Computed values

PBEsol run on (1 1 0)-oriented NaAgO surface in F-43m, No. 216, film 9.9 angstroms in thickness finished: surface energy = 0.20 J m⁻²
LDA run on (1 1 0)-oriented MnCoNi2 surface in Pmmm, No. 47, film 3.9 angstroms in thickness (remark: not the ground state) finished: surface energy = 2.65 J m⁻²
SevenNet-0+D3(BJ) (machine-learned potential) run on (1 0 0)-oriented LaTeF surface in P4/nmm, No. 129, film 4.3 angstroms in thickness finished: surface energy = 0.59 J m⁻²
PBE run on (11-20)-oriented ZrWN2 surface in P-6m2, No. 187, film 3.6 angstroms in thickness (remark: doubtful: it includes the strain energy of another functional's geometry) finished: surface energy = 1.35 J m⁻²
PET-OMat-S (machine-learned potential) run on (11-20)-oriented InGaNAs surface in P3m1, No. 156, film 5.6 angstroms in thickness finished: surface energy = 0.12 J m⁻²
PET-OMAD-S (machine-learned potential) run on (1 1 0)-oriented Li3Cl2I surface in I4/mmm, No. 139, film 5.5 angstroms in thickness finished: surface energy = 0.05 J m⁻²
PBE run on (0 0 1)-oriented AuCuSn2 surface in Pnnm, No. 58, film 4.4 angstroms in thickness finished: surface energy = 0.65 J m⁻²
PBEsol+D3(BJ) run on MgHgS2 in R3m, (11-20) surface, 6.1 Å film finished: surface energy = 0.74 J m⁻²
PBE run on ScAlO3 in C2/m, (001) surface, 11.5 Å film finished: surface energy = 1.49 J m⁻²
EAM (force field) run on (11-20)-oriented MgCu3 surface in R-3m, No. 166, film 8.1 angstroms in thickness finished: surface energy = 0.88 J m⁻²
LDA run on IrSbS in Pmn21, (100) surface, 7.7 Å film finished: surface energy = 1.70 J m⁻²
LDA run on In5N2P2As in I-4m2, (100) surface, 3.9 Å film (remark: doubtful: it includes the strain energy of another functional's geometry) finished: surface energy = 0.65 J m⁻²
r2SCAN run on WMo in Cmmm, (010) surface, 13.5 Å film (remark: doubtful: it includes the strain energy of another functional's geometry) finished: surface energy = 3.22 J m⁻²
PBEsol run on (1 1 0)-oriented CdZnTe2 surface in I-42d, No. 122, film 4.5 angstroms in thickness finished: surface energy = 0.26 J m⁻²
PBE run on (11-20)-oriented ScCuTe2 surface in P3m1, No. 156, film 4.2 angstroms in thickness finished: surface energy = 0.27 J m⁻²
MACE-MPA-0 (machine-learned potential) run on (1 1 0)-oriented B1 BaTe surface, film 12.3 angstroms in thickness finished: surface energy = 0.51 J m⁻²